Computed values

InGaZnO4 (indium gallium zinc oxide) (P2/m), N_{O}–V_{In}, ordered cation sublattice, most stable configuration taken separately for each charge state by HSE06 (remark: the supercell may bias an open shell's anisotropy; it may have changed its form; a charge isn't stable at this strain; not checked against measurements) => change in formation energy at -2% biaxial strain in the (001) plane (charge +1, Fermi level at the valence band top) -418 meV
2H-aluminium nitride, B_{Al}–Si_{Al}, most stable configuration of each charge state by HSE06 (remark: a charge isn't stable at this strain; not checked against measurements) => change in formation energy at -2% biaxial strain in the (001) plane (charge 0) -295 meV
wurtzite ZnO (P63mc), Ru on Zn's site, in its lowest form at each charge by HSE06 (remark: it may have changed its form; not checked against measurements) => change in formation energy at -2% biaxial strain in the (001) plane (charge 0) 73 meV
alpha-aluminium oxide, Ge_{Al}–V_{O}, most stable configuration of each charge state by HSE06 (remark: it may have changed its form; not checked against measurements) => change in formation energy at -2% biaxial strain in the (001) plane (charge -1, Fermi level at the valence band top) 156 meV
α-moly disilicide, Co_{Mo} by PBEsol (remark: it may have changed its form; not checked against measurements) => change in formation energy at -2% biaxial strain in the (001) plane -198 meV
MnP-type nickel monosilicide (Pnma), S_{Ni} by PBEsol (remark: it may have changed its form; not checked against measurements) => change in formation energy at -2% biaxial strain in the (001) plane 74 meV
m-hafnium dioxide, Si_{Hf}, most stable configuration of each charge state by HSE06 (remark: it may have changed its form; not checked against measurements) => change in formation energy at -2% biaxial strain in the (001) plane (charge 0) -527 meV
beta-Ga2O3 (C2/m), interstitial O, in its lowest form at each charge by HSE06 (remark: it may have changed its form; not checked against measurements) => change in formation energy at -2% biaxial strain in the (001) plane (charge -2, Fermi level at the valence band top) 142 meV, change in formation energy at +2% biaxial strain in the (001) plane (charge -2, Fermi level at the valence band top) -577 meV
baddeleyite (zirconium oxide), Cl_{O}–V_{O}, most stable configuration of each charge state by HSE06 (remark: the supercell may bias an open shell's anisotropy; a charge isn't stable at this strain; not checked against measurements) => change in formation energy at -2% biaxial strain in the (001) plane (charge +2, Fermi level at the valence band top) 231 meV
4H-carborundum, F_{C}, most stable configuration of each charge state by HSE06 (remark: it may have changed its form; not checked against measurements) => change in formation energy at -2% biaxial strain in the (001) plane (charge 0) -179 meV
elemental silicon-I, Bi_{Si}, most stable configuration of each charge state by HSE06 (remark: a charge isn't stable at this strain) => change in formation energy at -2% biaxial strain in the (001) plane (charge 0) 163 meV, change in formation energy at +2% biaxial strain in the (001) plane (charge 0) -264 meV, change in formation energy at -1% strain under uniaxial stress along [110] (charge 0) 40 meV, change in formation energy at +1% strain under uniaxial stress along [110] (charge 0) -63 meV